Relaxed structures from a DFT study of Hf(CH2)(CH3)Cp2 adsorbed on Si-terminated HfSi(210) (axes b < c < a)

They can include metastable forms and reference structures, such as a clean host or a free molecule. Learned potentials proposed many of the starting structures, and made any amorphous part.

A slab (C12H15Hf49Si48), relaxed in rev-vdW-DF2 with the first 40 atoms held:
124
Lattice="14.6273 0 0 -0.3528 14.6231 0 0 0 25" pbc="T T F"
Si 0.354 1.42 6
Si 6.852 2.216 6
Si 11.236 5.076 6
Si 3.107 5.872 6
Si 7.491 8.732 6
Si 13.99 9.527 6
Si 3.746 12.387 6
Si 10.244 13.183 6
Hf 12.425 0.544 6.156
Hf 2.293 3.295 6.156
Hf 8.68 4.2 6.156
Hf 13.176 6.951 6.156
Hf 4.935 7.856 6.156
Hf 9.431 10.607 6.156
Hf 1.19 11.512 6.156
Hf 5.686 14.262 6.156
Hf 9.094 0.878 6.669
Hf 13.59 3.629 6.669
Hf 5.349 4.534 6.669
Hf 9.845 7.285 6.669
Hf 1.604 8.19 6.669
Hf 6.1 10.94 6.669
Hf 12.486 11.846 6.669
Hf 2.355 14.596 6.669
Si 4.535 1.957 6.825
Si 11.034 2.753 6.825
Si 0.79 5.613 6.825
Si 7.289 6.409 6.825
Si 11.673 9.269 6.825
Si 3.543 10.065 6.825
Si 7.928 12.925 6.825
Si -0.201 13.721 6.825
Si 4.901 0.217 8.543
Si 9.285 3.077 8.543
Si 1.156 3.873 8.543
Si 5.54 6.732 8.543
Si 12.038 7.528 8.543
Si 1.795 10.388 8.543
Si 8.293 11.184 8.543
Si 12.677 14.044 8.543
Hf 0.356 1.279 8.759
Hf 6.714 2.211 8.765
Hf 11.241 4.941 8.753
Hf 2.973 5.864 8.756
Hf 7.493 8.594 8.758
Hf 13.857 9.513 8.762
Hf 3.747 12.254 8.755
Hf 10.109 13.176 8.762
Hf 11.651 1.62 9.245
Hf 3.39 2.556 9.244
Hf 7.907 5.283 9.246
Hf 4.163 8.929 9.243
Hf 10.525 9.87 9.243
Hf 0.424 12.59 9.244
Hf 6.783 13.521 9.244
Si 13.508 3.574 9.347
Hf 14.275 6.206 9.258
Si 9.768 7.24 9.347
Si 6.02 10.898 9.346
Si 12.45 11.76 9.347
Si 9.053 0.794 9.355
Si 5.309 4.454 9.352
Si 1.575 8.091 9.41
Si 2.277 14.553 9.352
Hf 4.819 0.214 11.185
Hf 9.286 2.985 11.189
Hf 1.071 3.831 11.184
Hf 5.552 6.647 11.183
Hf 11.945 7.493 11.2
Hf 1.804 10.312 11.185
Hf 8.21 11.186 11.185
Hf 12.685 13.95 11.188
Si 3.633 4.729 11.317
Si 10.044 5.568 11.296
Si -0.099 8.418 11.312
Si 7.383 1.077 11.368
Si 13.824 1.914 11.36
Si 6.355 9.237 11.354
Si 10.779 12.039 11.363
Si 2.597 12.891 11.363
Hf 1.491 0.594 11.619
Hf 6.003 3.333 11.621
Hf 12.354 4.259 11.614
Hf 8.634 7.904 11.617
Hf 13.143 10.645 11.61
Hf 4.894 11.572 11.617
Hf 9.397 14.3 11.625
Hf 2.275 6.984 11.841
Si 3.429 2.392 12.046
Si 14.372 6.012 12.012
Si 4.044 9.001 12.015
Si 11.503 1.648 12.063
Si 7.75 5.302 12.07
Si 10.567 9.697 12.055
Si 0.277 12.608 12.066
Si 6.816 13.369 12.06
C 12.889 6.143 13.225
H 12.307 7.078 13.428
H 1.117 3.3 13.743
H 12.286 5.308 13.656
H 2.965 6 13.74
H 2.629 7.793 13.848
H 13.308 9.006 13.96
C 2.368 6.785 14.282
H 13.159 3.472 14.51
C 0.735 3.819 14.628
H 1.237 9.35 14.709
Hf 0.151 6.312 14.802
C 13.767 8.629 14.875
C 14.011 3.882 15.051
H 2.917 6.866 15.235
C 0.483 8.795 15.263
H 2.628 4.44 15.639
C 1.544 4.38 15.651
H 12.056 7.557 15.854
C 13.106 7.844 15.862
C 13.974 4.503 16.321
C 0.671 8.105 16.492
C 0.69 4.803 16.698
H 13.081 4.687 16.913
C 14.049 7.55 16.874
H 1.599 8.043 17.056
H 1.008 5.256 17.633
H 13.854 6.983 17.78

A slab (C12H15Hf49Si48), relaxed in rev-vdW-DF2 with the first 40 atoms held:
124
Lattice="14.6273 0 0 -0.3528 14.6231 0 0 0 25" pbc="T T F"
Si 0.354 1.42 6
Si 6.852 2.216 6
Si 11.236 5.076 6
Si 3.107 5.872 6
Si 7.491 8.732 6
Si 13.99 9.527 6
Si 3.746 12.387 6
Si 10.244 13.183 6
Hf 12.425 0.544 6.156
Hf 2.293 3.295 6.156
Hf 8.68 4.2 6.156
Hf 13.176 6.951 6.156
Hf 4.935 7.856 6.156
Hf 9.431 10.607 6.156
Hf 1.19 11.512 6.156
Hf 5.686 14.262 6.156
Hf 9.094 0.878 6.669
Hf 13.59 3.629 6.669
Hf 5.349 4.534 6.669
Hf 9.845 7.285 6.669
Hf 1.604 8.19 6.669
Hf 6.1 10.94 6.669
Hf 12.486 11.846 6.669
Hf 2.355 14.596 6.669
Si 4.535 1.957 6.825
Si 11.034 2.753 6.825
Si 0.79 5.613 6.825
Si 7.289 6.409 6.825
Si 11.673 9.269 6.825
Si 3.543 10.065 6.825
Si 7.928 12.925 6.825
Si -0.201 13.721 6.825
Si 4.901 0.217 8.543
Si 9.285 3.077 8.543
Si 1.156 3.873 8.543
Si 5.54 6.732 8.543
Si 12.038 7.528 8.543
Si 1.795 10.388 8.543
Si 8.293 11.184 8.543
Si 12.677 14.044 8.543
Hf 0.357 1.284 8.746
Hf 11.226 4.947 8.746
Hf 6.718 2.205 8.768
Hf 2.971 5.867 8.758
Hf 7.484 8.596 8.764
Hf 13.849 9.526 8.763
Hf 3.739 12.251 8.755
Hf 10.107 13.189 8.762
Hf 3.387 2.554 9.245
Hf 7.912 5.278 9.241
Hf 14.273 6.209 9.247
Hf 4.164 8.931 9.245
Hf 10.528 9.87 9.246
Hf 0.416 12.59 9.241
Hf 6.783 13.519 9.236
Hf 11.652 1.642 9.293
Si 5.307 4.451 9.35
Si 9.76 7.25 9.35
Si 6.011 10.896 9.348
Si 2.27 14.552 9.347
Si 9.055 0.788 9.413
Si 13.505 3.596 9.351
Si 1.56 8.11 9.352
Si 12.441 11.771 9.351
Hf 4.8 0.219 11.182
Si 13.881 1.905 11.236
Hf 9.23 3.004 11.175
Hf 1.071 3.884 11.18
Hf 5.535 6.644 11.184
Hf 11.94 7.546 11.19
Hf 1.79 10.297 11.186
Hf 8.187 11.178 11.178
Hf 12.691 13.961 11.185
Si 10.087 5.576 11.329
Si 10.762 12.052 11.313
Si 7.363 1.077 11.37
Si 3.632 4.735 11.364
Si -0.117 8.392 11.367
Si 6.335 9.226 11.371
Si 2.591 12.886 11.354
Hf 1.5 0.59 11.617
Hf 5.994 3.338 11.622
Hf 2.247 6.989 11.625
Hf 8.629 7.913 11.623
Hf 13.129 10.648 11.617
Hf 4.86 11.542 11.616
Hf 12.382 4.236 11.679
Hf 9.377 14.294 11.846
Si 7.751 5.31 12.042
Si 0.267 12.607 12.049
Si 6.74 13.353 12.004
Si 11.505 1.637 12.118
Si 3.406 2.41 12.064
Si 14.295 6.069 12.061
Si 4.006 8.947 12.061
Si 10.543 9.727 12.065
C 11.885 2.895 13.551
H 11.197 3.748 13.713
H 9.989 13.161 13.741
H 8.419 14.076 13.778
H 12.924 3.126 13.858
H 12.784 13.576 14.014
H 8.717 3.4 14.053
C 9.433 13.984 14.266
H 14.155 1.41 14.428
C 12.589 14.218 14.875
H 7.748 1.065 14.952
Hf 10.975 1.232 14.956
C 9.036 2.881 14.96
C 13.496 0.874 15.109
H 9.105 13.486 15.194
C 8.511 1.663 15.445
H 10.56 4.282 15.832
C 9.993 3.357 15.903
C 11.792 13.871 15.997
H 11.256 12.935 16.132
C 13.026 1.338 16.364
C 9.153 1.364 16.674
H 13.271 2.292 16.825
C 12.207 0.316 16.923
C 10.052 2.429 16.965
H 8.971 0.491 17.297
H 10.676 2.519 17.849
H 11.724 0.338 17.895

A slab (C12H15Hf49Si48), relaxed in rev-vdW-DF2 with the first 40 atoms held:
124
Lattice="14.6273 0 0 -0.3528 14.6231 0 0 0 25" pbc="T T F"
Si 0.354 1.42 6
Si 6.852 2.216 6
Si 11.236 5.076 6
Si 3.107 5.872 6
Si 7.491 8.732 6
Si 13.99 9.527 6
Si 3.746 12.387 6
Si 10.244 13.183 6
Hf 12.425 0.544 6.156
Hf 2.293 3.295 6.156
Hf 8.68 4.2 6.156
Hf 13.176 6.951 6.156
Hf 4.935 7.856 6.156
Hf 9.431 10.607 6.156
Hf 1.19 11.512 6.156
Hf 5.686 14.262 6.156
Hf 9.094 0.878 6.669
Hf 13.59 3.629 6.669
Hf 5.349 4.534 6.669
Hf 9.845 7.285 6.669
Hf 1.604 8.19 6.669
Hf 6.1 10.94 6.669
Hf 12.486 11.846 6.669
Hf 2.355 14.596 6.669
Si 4.535 1.957 6.825
Si 11.034 2.753 6.825
Si 0.79 5.613 6.825
Si 7.289 6.409 6.825
Si 11.673 9.269 6.825
Si 3.543 10.065 6.825
Si 7.928 12.925 6.825
Si -0.201 13.721 6.825
Si 4.901 0.217 8.543
Si 9.285 3.077 8.543
Si 1.156 3.873 8.543
Si 5.54 6.732 8.543
Si 12.038 7.528 8.543
Si 1.795 10.388 8.543
Si 8.293 11.184 8.543
Si 12.677 14.044 8.543
Hf 6.716 2.216 8.746
Hf 10.115 13.17 8.747
Hf 0.356 1.279 8.763
Hf 11.234 4.94 8.758
Hf 2.971 5.861 8.755
Hf 7.483 8.597 8.768
Hf 13.854 9.517 8.764
Hf 3.755 12.25 8.761
Hf 11.657 1.624 9.247
Hf 3.39 2.548 9.24
Hf 7.913 5.276 9.245
Hf 14.269 6.206 9.245
Hf 4.165 8.934 9.234
Hf 10.527 9.865 9.242
Hf 0.427 12.591 9.247
Si 5.307 4.448 9.346
Si 1.562 8.1 9.348
Hf 6.802 13.516 9.294
Si 9.063 0.793 9.352
Si 13.51 3.583 9.352
Si 9.763 7.241 9.35
Si 6.011 10.899 9.412
Si 12.453 11.761 9.35
Si 2.281 14.55 9.351
Hf 4.817 0.227 11.187
Si 7.362 1.129 11.235
Hf 9.297 2.992 11.179
Hf 1.064 3.866 11.186
Hf 5.544 6.631 11.182
Hf 11.949 7.521 11.184
Hf 1.79 10.282 11.178
Hf 8.223 11.127 11.174
Hf 12.696 13.947 11.191
Si 10.77 12.048 11.333
Si 2.603 12.877 11.313
Si 13.833 1.913 11.367
Si 3.633 4.729 11.353
Si 10.087 5.574 11.365
Si -0.117 8.383 11.371
Si 6.34 9.213 11.367
Hf 1.494 0.587 11.617
Hf 5.994 3.342 11.617
Hf 12.374 4.243 11.625
Hf 2.234 6.964 11.616
Hf 8.633 7.9 11.623
Hf 13.143 10.645 11.623
Hf 9.375 14.309 11.683
Hf 4.877 11.544 11.845
Si 3.409 2.4 12.046
Si 4 8.885 12
Si 10.562 9.705 12.042
Si 11.516 1.642 12.06
Si 7.768 5.29 12.064
Si 14.288 6.048 12.061
Si 0.284 12.602 12.065
Si 6.802 13.365 12.12
C 8.035 13.805 13.556
H 3.719 12.076 13.727
H 8.909 13.153 13.743
H 4.715 10.557 13.772
H 8.571 0.231 13.856
H 4.504 0.418 13.941
H 8.783 10.804 14.098
C 4.569 11.566 14.258
H 6.923 1.419 14.572
C 5.092 0.171 14.826
H 6.49 9.603 14.787
Hf 6.385 12.834 14.947
C 8.185 11.032 14.983
C 6.348 0.722 15.177
H 4.082 11.216 15.183
C 6.989 10.384 15.357
H 3.375 13.407 15.927
C 4.316 13.948 15.884
C 8.509 11.983 15.994
H 9.382 12.632 16.008
C 6.72 0.2 16.441
C 6.554 10.938 16.591
C 5.315 13.971 16.886
H 7.634 0.432 16.983
C 7.515 11.904 16.995
H 5.662 10.651 17.142
H 5.271 13.444 17.835
H 7.49 12.487 17.911

A slab (C12H15Hf49Si48), relaxed in rev-vdW-DF2 with the first 40 atoms held:
124
Lattice="14.6273 0 0 -0.3528 14.6231 0 0 0 25" pbc="T T F"
Si 0.354 1.42 6
Si 6.852 2.216 6
Si 11.236 5.076 6
Si 3.107 5.872 6
Si 7.491 8.732 6
Si 13.99 9.527 6
Si 3.746 12.387 6
Si 10.244 13.183 6
Hf 12.425 0.544 6.156
Hf 2.293 3.295 6.156
Hf 8.68 4.2 6.156
Hf 13.176 6.951 6.156
Hf 4.935 7.856 6.156
Hf 9.431 10.607 6.156
Hf 1.19 11.512 6.156
Hf 5.686 14.262 6.156
Hf 9.094 0.878 6.669
Hf 13.59 3.629 6.669
Hf 5.349 4.534 6.669
Hf 9.845 7.285 6.669
Hf 1.604 8.19 6.669
Hf 6.1 10.94 6.669
Hf 12.486 11.846 6.669
Hf 2.355 14.596 6.669
Si 4.535 1.957 6.825
Si 11.034 2.753 6.825
Si 0.79 5.613 6.825
Si 7.289 6.409 6.825
Si 11.673 9.269 6.825
Si 3.543 10.065 6.825
Si 7.928 12.925 6.825
Si -0.201 13.721 6.825
Si 4.901 0.217 8.543
Si 9.285 3.077 8.543
Si 1.156 3.873 8.543
Si 5.54 6.732 8.543
Si 12.038 7.528 8.543
Si 1.795 10.388 8.543
Si 8.293 11.184 8.543
Si 12.677 14.044 8.543
Hf 2.967 5.871 8.738
Hf 0.355 1.291 8.771
Hf 6.727 2.199 8.753
Hf 11.233 4.941 8.756
Hf 7.491 8.597 8.762
Hf 13.858 9.524 8.752
Hf 3.735 12.258 8.774
Hf 10.113 13.175 8.754
Hf 11.665 1.629 9.225
Hf 3.384 2.535 9.238
Hf 14.273 6.228 9.207
Hf 10.523 9.869 9.243
Hf 0.425 12.59 9.236
Hf 6.783 13.522 9.243
Si 9.064 0.789 9.348
Si 5.334 4.428 9.316
Hf 7.925 5.286 9.253
Hf 4.172 8.932 9.251
Si 12.446 11.76 9.344
Si 13.507 3.607 9.405
Si 9.765 7.25 9.353
Si 1.581 8.107 9.389
Si 6.014 10.903 9.357
Si 2.262 14.562 9.414
Si 3.748 4.701 11.134
Hf 4.836 0.225 11.185
Hf 9.318 2.984 11.185
Hf 5.583 6.653 11.179
Hf 11.941 7.579 11.167
Hf 1.823 10.327 11.191
Hf 8.207 11.191 11.188
Hf 12.698 13.958 11.169
Si 13.855 1.941 11.32
Hf 1.102 3.961 11.259
Si 10.118 5.579 11.345
Si 7.408 1.075 11.362
Si -0.082 8.426 11.363
Si 6.342 9.238 11.374
Si 10.781 12.052 11.355
Si 2.606 12.924 11.393
Hf 6.062 3.338 11.588
Hf 8.639 7.914 11.625
Hf 13.138 10.659 11.615
Hf 4.881 11.56 11.633
Hf 9.397 14.289 11.617
Hf 2.245 6.884 11.711
Hf 1.495 0.676 11.848
Hf 12.396 4.237 11.822
Si 14.172 6.159 11.916
Si 11.523 1.59 11.997
Si 3.513 2.433 12.048
Si 0.286 12.584 12.02
Si 7.791 5.303 12.072
Si 4.012 8.927 12.07
Si 10.545 9.741 12.065
Si 6.803 13.371 12.061
C 1.878 5.081 13.226
H 2.932 5.299 13.527
H 0.419 0.185 13.693
H 11.312 4.217 14.014
H 1.208 5.566 13.973
C 1.221 0.773 14.227
Hf 1.837 3.062 14.312
C 12.366 4.234 14.343
H 12.829 2.058 14.383
H 1.985 0.033 14.526
C 13.12 3.082 14.613
H 4.811 4.118 14.584
H 4.488 1.472 15.029
C 13.012 5.348 15.003
H 12.662 6.378 14.976
H 0.662 1 15.154
C 4.088 3.663 15.259
C 14.271 3.455 15.386
C 3.918 2.272 15.496
C 14.13 4.879 15.658
C 3.144 4.364 16.049
H 3.016 5.443 16.082
H -0.019 2.761 16.165
H 0.186 5.482 16.255
C 2.873 2.117 16.441
H 2.505 1.173 16.835
C 2.392 3.409 16.78
H 1.598 3.632 17.488
